Calculated properties

Calculations on ZrCl$_{4}$ on fully dehydroxylated α-quartz SiO$_{2}$(0001), closed by siloxane bridges (non-dissociative adsorption, θ = 0.70 nm⁻²) with rev-vdW-DF2//r²SCAN+rVV10 (remark: not checked against measurements) yield an adsorption energy (negative if bound) of -0.34 eV.
With rev-vdW-DF2, we obtain for Ni(acac)2 adsorbed on Al/Ni-terminated NiAl(110) (acac: acetylacetonate) (remark: this method missed its lab check) an adsorption energy (negative if bound) of -1.77 eV and a formation energy (against Ni(s), CH4(g), H2O(g) and H2(g)) of 9.38 eV.
Calculations on SiH3(NEt2) adsorbed on amorphous HfO2 with 6.7 OH per nm² (non-dissociative adsorption, θ = 0.84 nm⁻²) with HSE06-D3//r²SCAN+rVV10 (remark: not checked against measurements; one small patch, and a learned potential made the glass) yield an adsorption energy (negative if bound) of -1.25 eV.
With vdW-DF2, we obtain for NH2 adsorbed on Ru(0001), with a quarter layer of O in hcp hollows (2×2) (coverage 0.99 per nm², intact) (remark: not checked against measurements) an adsorption energy (negative if bound) of -2.53 eV.
Calculations on hexafluorobutadiene adsorbed on Si(100)-(2×1), with one H on each dimer atom (non-dissociative adsorption, θ = 0.85 nm⁻²) with ωB97M-V//r²SCAN+rVV10 (remark: not checked against measurements; at best metastable, as a reacted form is lower in r2SCAN+rVV10) yield an adsorption energy (negative if bound) of -0.37 eV.
Calculations on (2,4-dimethylpentadienyl)(ethylcyclopentadienyl)ruthenium adsorbed on bare α-MoO3(010) (non-dissociative adsorption, θ = 0.77 nm⁻²) with rev-vdW-DF2//r²SCAN+rVV10 (remark: not checked against measurements; electrons probably enter the slab's conduction band, so it's sensitive to the cell and method) yield an adsorption energy (negative if bound) of -1.10 eV.
With RPBE, we obtain for atomic H adsorbed on bare Ag(111) (coverage 0.87 per nm²) (remark: the same calculation in r2SCAN+rVV10 missed its lab check) an adsorption energy (negative if bound) of -1.96 eV and an adsorption energy (against half a free H2 molecule) of 0.33 eV.
Calculations on HCOOH bound to hydroxylated monoclinic ZrO$_{2}$(-111), areal density of bridging OH 4.5/nm² (non-dissociative adsorption, θ = 0.75 nm⁻²) with ωB97M-V//r²SCAN+rVV10 (remark: not checked against measurements; at best metastable, as a reacted form is lower in r2SCAN+rVV10; a bond of the surface opens) yield an adsorption energy (negative if bound) of -1.19 eV.
With optB88-vdW//rev-vdW-DF2, we obtain for SiBr4 adsorbed on Si-terminated ZrSi2(021) (axes c < a < b) (remark: the same calculation in rev-vdW-DF2 missed its lab check) an adsorption energy (negative if bound) of -0.61 eV and a formation energy (against HBr(g), SiH4(g) and H2(g)) of -3.70 eV.
Calculations on SiH3(NMe2) adsorbed on amorphous Si2N2O with 1.7 NH2, 3.4 OH and 3.4 NH per nm² (non-dissociative adsorption, θ = 0.85 nm⁻²) with r²SCAN+rVV10 (remark: not checked against measurements; one small patch, and a learned potential made the glass; the surface is metastable, as it has a lower form) yield an adsorption energy (negative if bound) of -0.59 eV.
Calculations on atomic chlorine on the bare Mo(110) surface (surface coverage 0.89 /nm²) with vdW-DF2 (remark: the same calculation in r2SCAN+rVV10 missed its lab check) yield an adsorption energy (negative if bound) of -3.87 eV and an adsorption energy (against half a free Cl2 molecule) of -2.74 eV.
Calculations on SiHMe3 adsorbed on fluorinated β-Ga2O3(010), with 2.9 terminal F and 8.7 bridging F per nm² (non-dissociative adsorption, θ = 0.73 nm⁻²) with RPBE-D3//r²SCAN+rVV10 (remark: not checked against measurements; the surface is metastable, as it has a lower form; at best metastable, as a reacted form is lower in r2SCAN+rVV10) yield an adsorption energy (negative if bound) of -0.95 eV.
With RPBE-D3//r²SCAN+rVV10, we obtain for aniline adsorbed on hydroxylated α-Al2O3(0001), with 15.3 bridging OH per nm² (coverage 0.73 per nm², intact) (remark: not checked against measurements) an adsorption energy (negative if bound) of -0.74 eV.
Calculations on Al(CH3)3 on mono-Cl-terminated Ge(100)-2×1 (one Cl per dimer atom) (non-dissociative adsorption, θ = 0.78 nm⁻²) with HSE06-D3//r²SCAN+rVV10 (remark: not checked against measurements; counts from the monomer, though the vapour can be largely dimers; at best metastable, as a reacted form is lower in r2SCAN+rVV10) yield an adsorption energy (negative if bound) of -0.44 eV.
With HSE06-D3//r²SCAN+rVV10, we obtain for SiI4 adsorbed on bare anatase TiO2(101) (coverage 0.86 per nm², intact) (remark: not checked against measurements; at best metastable, as a reacted form is lower in r2SCAN+rVV10) an adsorption energy (negative if bound) of -1.66 eV.
With CCSD(T)-corrected RPA+rSE//r²SCAN+rVV10, we obtain for SiH4 adsorbed on 4H-SiC(0001), with one H on each top Si atom (coverage 1.02 per nm², intact) (remark: not checked against measurements) an adsorption energy (negative if bound) of -0.12 eV.
With RPBE, we obtain for CH$_{3}$F adsorbed on the clean W(110) surface (non-dissociative adsorption, θ = 0.88 nm⁻²) (remark: the same calculation in r2SCAN+rVV10 missed its lab check) an adsorption energy (negative if bound) of -0.03 eV.
With r²SCAN+rVV10, we obtain for Al(OMe)3 adsorbed on bare Cu(111) (non-dissociative adsorption, θ = 1.14 nm⁻²) (remark: this method missed its lab check; counts from the monomer, though the vapour can be largely dimers) an adsorption energy (negative if bound) of -1.81 eV.
Calculations on Mo(CO)₆ adsorbed on the clean Ni(111) surface (adsorbed as the whole molecule, 1.20 per square nanometre) with rev-vdW-DF2 (remark: the same calculation in r2SCAN+rVV10 missed its lab check; at best metastable, as a reacted form is lower in r2SCAN+rVV10) yield an adsorption energy (negative if bound) of -2.31 eV.
Calculations on SiH$_{2}$I$_{2}$ at the β-Si$_{3}$N$_{4}$(0001) surface with F and NH densities of 6.0 and 6.0 per nm² (non-dissociative adsorption, θ = 0.67 nm⁻²) with r²SCAN+rVV10 (remark: not checked against measurements) yield an adsorption energy (negative if bound) of -0.48 eV.